Calculated properties

crystal & symmetry & system & functional & remark & result \\
\hline
CsSb(PO4)2 & P-3 & N on O's site, site 6g at 0.06 0.35 0.37 & r2SCAN with HSE06 band edges & - & zero phonon line (electron capture at charge 0) 2.65 eV; relaxation energy (electron capture at charge 0) 1.44 eV; mean phonon energy (electron capture at charge 0) 77 meV; lower bound on the Huang Rhys factor (electron capture at charge 0) 18.7; classical barrier to nonradiative capture (electron capture at charge 0) 0.25 eV; emission peak if radiative (electron capture at charge 0) 1.21 eV \\
BaS2F10 & C2/c & - & r2SCAN+rVV10 & - & exfoliation energy 12.8 meV/Å²; exfoliation energy 23 meV/atom; layer ionisation energy 7.97 eV; layer electron affinity 2.64 eV \\
Y$_{3}$Ag$_{2}$Al$_{7}$ & R$\bar{3}$m, No. 166 & Cu as a dilute alloying solute & r2SCAN & it replaces Ag & heat of solution at saturation 0.13 eV; change of volume -6.1 Å³ per solute atom \\
4H-SiC & - & diffusion of silicon-site sulfur via silicon vacancies, doubly negative & RPA+ on r2SCAN's orbitals & this method missed its lab check & migration barrier (within the (0 0 1) plane) 4.83 eV \\
(110)-oriented YVO$_{2}$(SeO$_{3}$)$_{2}$ surface & Aem2, No. 39 & top layer O, then O and O & r2SCAN & - & tensile surface stress averaged over directions 0.0 N/m \\
α-AgAlO$_{2}$ & - & oxygen self-interstitial & r2SCAN with HSE06 band edges & further charges may be stable & zero phonon line (hole capture at charge -1) 2.28 eV; relaxation energy (hole capture at charge -1) 1.10 eV; emission peak if radiative (hole capture at charge -1) 1.18 eV; emission width at 300 K (hole capture at charge -1) 0.58 eV \\
Sr$_{6}$SeS$_{5}$ & C2/m, No. 12 & selenium antisite on the sulfur site, 4g (0, 0.33, 0) & r2SCAN+rVV10 with HSE06 band edges & - & unpaired electrons (charge +1) 1; unpaired electrons (charge 0) 0.00 \\
CoGeTe & Pbca & Sb on Te's site, in the growth that favours it most & r2SCAN with HSE06 band edges & - & formation energy with Fermi level at valence band top (charge 0) 0.83 eV; formation energy with Fermi level at valence band top (charge -1) 0.84 eV \\
breyite (CaSiO3) & P-1 & O vacancy, site 2i at 0.41 0.38 0.41 & DD-RSH-CAM & further charges may be stable & transition level above valence band (+2/0) 4.97 eV; transition level below conduction band (+2/0) 3.90 eV \\
CaGa$_{2}$Se$_{4}$ & I422, No. 97 & missing gallium atom, under the most favorable growth conditions for the defect & r2SCAN+rVV10 with HSE06 band edges & - & formation energy with Fermi level in mid gap 1.52 eV \\
(103)-oriented Pr$_{2}$O$_{2}$Te surface & I4/mmm, No. 139 & top layer O, then Pr$_{2}$Te & r2SCAN & - & surface energy 0.75 J/m2 \\
α-Al$_{2}$O$_{3}$ & - & calcium–gallium defect pair (Ca$_{Al}$–Ga$_{Al}$) & HSE06 & - & binding energy (positive if they attract) (Ca_Al(+2) + Ga_Al(0) → Ca_Al–Ga_Al(+2)) 0.12 eV; binding energy (positive if they attract) (Ca_Al(+1) + Ga_Al(0) → Ca_Al–Ga_Al(+1)) 0.05 eV; binding energy (positive if they attract) (Ca_Al(0) + Ga_Al(0) → Ca_Al–Ga_Al(0)) 0.07 eV; binding energy (positive if they attract) (Ca_Al(-1) + Ga_Al(0) → Ca_Al–Ga_Al(-1)) 0.02 eV \\
(10$\bar{1}$1)-oriented Sc$_{3}$Mn$_{3}$Al$_{7}$Si$_{5}$ surface & P6$_{3}$/mmc, No. 194 & top layer 3 Si, then Sc & r2SCAN & - & work function 4.18 eV \\
monoclinic ZrO$_{2}$ & - & diffusion of oxygen-site sulfur via oxygen vacancies, doubly positive & RPA+ on HSE06's orbitals & this method missed its lab check & migration barrier (within the (1 0 0) plane) 2.42 eV \\
(0001)-oriented YMgGa surface & P$\bar{6}$2m, No. 189 & top layer Y$_{3}$Ga, then Mg$_{3}$Ga$_{2}$ & r2SCAN & - & work function 3.44 eV \\
Bi2OS2 & C2/m & (100) surface, ending in S over Bi, from the bulk band edges & HSE06 & - & ionization potential 5.67 eV \\
Sr$_{8}$Al$_{7}$ & P2$_{1}$3, No. 198 & neutral missing strontium atom, 12b site (0.05, 0.76, 0.19), under Sr-rich conditions & r2SCAN & - & unrelaxed formation energy 2.08 eV; change of net moment -1.2 μB \\
zinc blende ZnSe & F$\bar{4}$3m, No. 216 & tantalum substitutional on zinc & DD-RSH-CAM & - & zero phonon line (electron capture at charge +2) 1.93 eV; relaxation energy (electron capture at charge +2) 0.32 eV; mean phonon energy (electron capture at charge +2) 25 meV; lower bound on the Huang Rhys factor (electron capture at charge +2) 12.7; classical barrier to nonradiative capture (electron capture at charge +2) 2.01 eV; emission peak if radiative (electron capture at charge +2) 1.61 eV \\
Hg$_{2}$As$_{3}$Br & C2/c, No. 15 & selenium substitutional on bromine & r2SCAN+rVV10 with HSE06 band edges & - & transition level above valence band (+1/-1) 0.47 eV; transition level below conduction band (+1/-1) 0.99 eV \\
(11$\bar{2}$0)-oriented BaNbS$_{3}$ surface & P6$_{3}$/mmc, No. 194 & top layer a half-occupied layer of S, then BaNbS & r2SCAN & - & work function 4.18 eV \\
ordered Hf$_{0.5}$Zr$_{0.5}$O$_{2}$ & Pc, No. 7 & scandium–yttrium defect pair (Sc$_{Hf}$–Y$_{Zr}$), atomically ordered alloy & HSE06 & the host may rearrange around Sc_Hf–Y_Zr(+1) & net spin moment (charge +1) 1 μB \\
(101)-oriented Cd$_{2}$GeAs$_{4}$ surface & Pnma, No. 62 & top layer 2 Cd, then As & r2SCAN & - & outer atoms move out from slab middle (Cd) -1.04 Å \\
Ag$_{2}$Ta$_{4}$O$_{11}$ & R$\bar{3}$c, No. 167 & strontium substitutional on silver & r2SCAN with HSE06 band edges & further charges may be stable & transition level above valence band (+1/0) 4.13 eV; transition level below conduction band (+1/0) 0.00 eV \\
(100)-oriented Cu$_{2}$MgSiSe$_{2}$S$_{2}$ surface & C2, No. 5 & top layer a half-occupied layer of Cu, then SeS, from the bulk band edges & HSE06 & - & ionization potential 5.52 eV \\
SrSn(PO$_{4}$)$_{2}$ & C2/c, No. 15 & tin self-interstitial & HSE06 & further charges may be stable & transition level above valence band (+4/+2) 0.84 eV; transition level below conduction band (+4/+2) 4.98 eV; transition level above valence band (+2/0) 3.70 eV; transition level below conduction band (+2/0) 2.13 eV \\
BaMgTe2O7 & Ama2 & C on O's site, site 4b at 0.25 0.49 0.96 & r2SCAN with HSE06 band edges & further charges may be stable & zero phonon line (hole capture at charge +3) 1.91 eV; relaxation energy (hole capture at charge +3) 1.53 eV; mean phonon energy (hole capture at charge +3) 47 meV; lower bound on the Huang Rhys factor (hole capture at charge +3) 32.5; classical barrier to nonradiative capture (hole capture at charge +3) 0.02 eV \\
Al$_{7}$BN$_{8}$ & Cm, No. 8 & boron antisite on the aluminum site, 2a position (0.52, 0, 0.0), optimal growth conditions for forming this defect & r2SCAN with HSE06 band edges & further charges may be stable & formation energy with Fermi level at valence band top (charge +2) 0.39 eV; formation energy with Fermi level at valence band top (charge +1) 0.39 eV; formation energy with Fermi level at valence band top (charge 0) 1.43 eV \\
(102)-oriented Magnéli phase V$_{6}$O$_{11}$ surface & - & top layer V$_{2}$O$_{2}$, then O & r2SCAN & - & moment within spheres of topmost atoms (V) 1.25 μB \\
CsAgHfTe$_{3}$ & P2$_{1}$/m, No. 11 & missing hafnium atom, under the most favorable growth conditions for the defect & r2SCAN+rVV10 with HSE06 band edges & - & formation energy with Fermi level at valence band top (charge 0) 1.76 eV; formation energy with Fermi level at valence band top (charge -1) 2.06 eV; formation energy with Fermi level at valence band top (charge -4) 4.01 eV \\
orthorhombic Sb$_{2}$Se$_{3}$ & Pnma, No. 62 & arsenic substitutional on selenium, Wyckoff 4c, x = 0.37, y = 0.25, z = 0.55 & r2SCAN+rVV10 with HSE06 band edges & - & transition level above valence band (+1/-1) 0.57 eV; transition level below conduction band (+1/-1) 0.83 eV \\
(100)-oriented Zr$_{4}$CuP surface & P4/mcc, No. 124 & top layer a half-occupied layer of Cu, then Zr & r2SCAN & - & surface energy 1.97 J/m2 \\
BaGa$_{2}$As$_{2}$ & P2$_{1}$/c, No. 14 & oxygen substitutional on arsenic, Wyck. 4e, frac. coords [0.29, 0.11, 0.97] & r2SCAN+rVV10 with HSE06 band edges & - & transition level above valence band (-1/-2) 1.48 eV; transition level below conduction band (-1/-2) 0.25 eV; transition level above valence band (-2/-3) 1.49 eV; transition level below conduction band (-2/-3) 0.24 eV \\